Crystal, Method, Remark, Barrier height from the adsorbed reactant to the transition state [eV]
SiH₃SiHSiH₃* dissociation into SiH₃SiH* + SiH₃* on the silicon-terminated (210) surface of HfSi (b < c < a setting), r²SCAN+rVV10//rev-vdW-DF2, the same calculation in rev-vdW-DF2 missed its lab check, 0.55
surface decomposition of CH₃CCHC(CH₃)O* to CH₃CCHCCH₃* + O* on the Al termination of Ni₂Al₃(101̄1), rev-vdW-DF2, this method missed its lab check, 0.37